monoclinic hafnia (P2$_{1}$/c), Hf-site Cr (Cr$_{Hf}$), charge -1, spin 3/2, about C1 symmetry, nucleus: O with 3 Hf at 2.07 to 2.12 Å, 2.75 Å from the atom with the most spin by r²SCAN on HSE06 geometries (remark: in a test radical the isotropic part was over 25% off the all-electron value) → ¹⁷O isotropic hyperfine coupling constant -3.76 MHz, anisotropic ¹⁷O hyperfine coupling constant b (A∥ = a + 2b) -1.15 MHz
MgO (Fm-3m), N on O's site next to a vacancy of Mg, charge -2, spin 1/2, about C4v symmetry, nucleus: O with 6 Mg at 2.07 to 2.13 Å, 3.01 Å from the atom with the most spin, mean of 4 alike by r²SCAN on HSE06 geometries (remark: in a test radical the isotropic part was over 25% off the all-electron value) → ¹⁷O isotropic hyperfine coupling constant 2.15 MHz, anisotropic ¹⁷O hyperfine coupling constant b (A∥ = a + 2b) -0.14 MHz
α-aluminum oxide (R-3c), Al-site In (In$_{Al}$), charge -1, spin 1/2, about C3 symmetry, nucleus: O with 3 Al at 1.82 to 1.93 Å and 1 In at 2.34 Å, 2.34 Å from the atom with the most spin, mean of 3 alike by HSE06 (remark: this charge is never the stable one) → ¹⁷O isotropic hyperfine coupling constant -32.1 MHz, anisotropic ¹⁷O hyperfine coupling constant b (A∥ = a + 2b) -3.19 MHz, ¹⁷O quadrupolar coupling constant C$_{Q}$ 2.47 MHz, EFG asymmetry (V$_{xx}$ − V$_{yy}$)/V$_{zz}$ 0.81, ∫(ρ↑ − ρ↓) dV over the atom's Voronoi cell 0.024 electrons, site-projected net spin of s character (PAW sphere) 0.003 electrons
IGZO (P2/m), Ga–Zn complex (Ga$_{Zn}$–Zn$_{Ga}$), Ga and Zn ordered in rows, charge +1, spin 1/2, about C1 symmetry, nucleus: O with 3 Zn at 1.96 to 2.01 Å and 1 Ga at 2.01 Å, 2.59 Å from the atom with the most spin by r²SCAN on HSE06 geometries (remark: in a test radical the isotropic part was over 25% off the all-electron value) → ¹⁷O isotropic hyperfine coupling constant -18.4 MHz, anisotropic ¹⁷O hyperfine coupling constant b (A∥ = a + 2b) -20.6 MHz